DFT results

transition-state theory on rev-vdW-DF2//r²SCAN+rVV10 run on amorphous Si3N4 with 4.3 NH2 and 4.3 NH per nm², reaction N-H* + Ru(EtCp)2 → N-Ru(EtCp)* + EtCpH (Ru(EtCp)2 = bis(ethylcyclopentadienyl)ruthenium) at a full inhibitor layer of hexafluoroacetylacetone (enol) (bound by Hhfac + NH2* → C5HO2F6* + NH3; 1.7 per nm²), 1.16 nm² cell, gas at 10 Pa (remark: not checked against measurements; its edge-sharing tetrahedra may be unusually reactive; one patch of a glass that a learned potential made; the slab has a lower form; with estimated vibrations) finished: Arrhenius activation energy for reaction from the adsorbed state (250 °C) = 3.09 eV, log10 of the rate constant from the adsorbed state in s⁻¹ at 250 °C = -16.9, log10 of the rate constant of the reverse reaction in s⁻¹ at 250 °C = 8.7, Arrhenius activation energy of the gaseous product's desorption step, 250 °C = 1.18 eV, log10 of the rate coefficient for desorption of the gaseous product in s⁻¹ at 250 °C = 7.0, log10 of the reactive sticking coefficient at 250 °C = -32.4